Crystal & Space group & System & Method & Remark & Result \\
\hline
hexagonal LaPt$_{3}$Al$_{2}$(10-10) slab & P6/mmm, no. 191 & top layer half a plane of LaPt, then Al & r²SCAN & - & specific surface energy 1.7 J m⁻² \\
NaGeTaO5 & C2/c & Ge and Ta on each other's sites, charge: 0 & r²SCAN & - & energy cost of swapping two nearby atoms 1.37 eV \\
orthorhombic BiInSe & Pnma, no. 62 & neutral vacant selenium site (Va$_{\mathrm{Se}}$), Se-rich & r²SCAN+rVV10 & - & formation energy before geometry optimization 3.13 eV; change in net magnetisation 0.0 μ_B \\
ZnAl1.5Ga0.5O4 & Fd-3m & random alloy & r²SCAN & - & average first-neighbour Al–O interatomic distance 1.92 angstrom; average first-neighbour Ga–O interatomic distance 1.98 angstrom \\
orthorhombic Ti$_{5}$B$_{6}$(0 2 1) slab & Cmmm, no. 65 & top layer half a plane of Ti, then Ti, Ti and B & r²SCAN & - & specific surface energy 3.8 J m⁻² \\
ReTcS4 & P-1 & - & r²SCAN+rVV10 & - & cell volume per atom 18 A^3/atom \\
In$_{3}$Te$_{3}$Se & R-3m, no. 166 & randomly substituted solid solution & r²SCAN+rVV10 & - & mixing enthalpy 9.2 meV/atom; symmetric Margules parameter W 0.086 eV per shared site; D$_{calc}$ 6.45 g/cm^3; relative excess volume V^E/V$_{Vegard}$ 0.7 % \\
orthorhombic BaMgTe$_{2}$O$_{7}$ & Ama2, no. 40 & nitrogen at the oxygen position (N$_{\mathrm{O}}$), site 4b at 0.25 0.49 0.96 & HSE06 & further charges may be stable & (3+/+) transition level above the valence band 1.05 eV; (3+/+) transition level below the conduction band 2.76 eV; (+/0) donor level above the valence band 1.82 eV; (+/0) donor level below the conduction band 1.99 eV; (0/−) acceptor level above the valence band 2.05 eV; (0/−) acceptor level below the conduction band 1.76 eV \\
cubic TaRuAs & F-43m, no. 216 & carbon at the arsenic position (C$_{\mathrm{As}}$), in the growth that favours it most & r²SCAN with HSE06 band edges & further charges may be stable & formation energy (charge 0, Fermi level at VBM) 5.57 eV; formation energy (charge -1, Fermi level at VBM) 5.90 eV \\
tetragonal TaVO$_{4}$(1 1 0) slab & I4$_{1}$md, no. 109 & top layer 2 O, then TaV, from the bulk band edges & HSE06 & - & E$_{vac}$ − E$_{VBM}$ 7.4 eV \\
rhombohedral beta-CuSCN & - & interstitial hydrogen atom (H$_{\mathrm{i}}$) & r²SCAN with HSE06 band edges & - & (0/−) acceptor level above the valence band 1.10 eV; (0/−) acceptor level below the conduction band 2.32 eV \\
Sc6MoO12 & R-3 & Mg on Sc's site, in the growth that favours it most & r²SCAN with HSE06 band edges & - & formation energy ΔE$_{f}$ with the Fermi level at the center of the bandgap 1.04 eV \\
Si2ON2 & Cmc21 & interstitial Ta, in the growth that favours it most & r²SCAN with HSE06 band edges & further charges may be stable & formation energy ΔE$_{f}$ with the Fermi level at the center of the bandgap 7.21 eV \\
Ca3Ge2P4 & P21/c & O on P's site, site 4e at 0.0 0.56 0.75 & HSE06 & - & (+/−) transition level above the valence band 0.91 eV; (+/−) transition level below the conduction band 0.47 eV \\
monoclinic Y$_{3}$BiO$_{3}$ & C2/m, no. 12 & vacant oxygen site (Va$_{\mathrm{O}}$), site 4i at 0.34 0 0.99, in the growth that favours it most & r²SCAN with HSE06 band edges & further charges may be stable & formation energy ΔE$_{f}$ with the Fermi level at the center of the bandgap 0.21 eV \\
tetragonal TiCuSi$_{2}$(1 0 0) slab & P4/nmm, no. 129 & top layer TiCuSi$_{2}$, then TiCuSi$_{2}$ & r²SCAN & - & average surface stress (f$_{xx}$ + f$_{yy}$)/2 (positive in tension) 1.2 N/m \\
triclinic CrVMoO$_{7}$(0 1 1) slab & P-1, no. 2 & top layer O, then O, V and O, from the bulk band edges & r²SCAN+U & - & CBM depth below vacuum 5.8 eV \\
Cs2LiAl3F12 & R-3m & Ba on Cs's site & r²SCAN with HSE06 band edges & - & (+/0) donor level above the valence band 8.65 eV; (+/0) donor level below the conduction band 0.96 eV \\
orthorhombic ZrSnS$_{3}$ & Pnma, no. 62 & niobium at the zirconium position (Nb$_{\mathrm{Zr}}$) & r²SCAN+rVV10 with HSE06 band edges & - & number of unpaired spins in charge state +1 0.00; number of unpaired spins in charge state 0 1; number of unpaired spins in charge state -1 2; number of unpaired spins in charge state -2 3 \\
tetragonal Tm$_{2}$MgGe$_{2}$(1 0 0) slab & P4/mbm, no. 127 & top layer Mg, then Ge & r²SCAN & - & E$_{vac}$ − E$_{F}$ 3.9 eV \\
monoclinic Sb$_{2}$Se$_{3}$ & C2/m, no. 12 & vacant selenium site (Va$_{\mathrm{Se}}$), site 4i at 0.12 0 0.96 & r²SCAN+rVV10 with HSE06 band edges & further charges may be stable & (2+/0) transition level above the valence band 0.47 eV; (2+/0) transition level below the conduction band 0.36 eV \\
trigonal Zr$_{6}$N(0001) slab & P-31m, no. 162 & top layer 3 Zr, then N & r²SCAN & - & specific surface energy 1.9 J m⁻² \\
Sr2CoTaO6 & Fm-3m & titanium on the tantalum site & r²SCAN with HSE06 band edges & further charges may be stable & (0/−) acceptor level above the valence band 0.58 eV; (0/−) acceptor level below the conduction band 3.40 eV \\
Cu2CoSiS4 & I-42m & (001) surface, ending in half a plane of Cu over 2 S, from the bulk band edges & HSE06 & - & CBM depth below vacuum 3.5 eV \\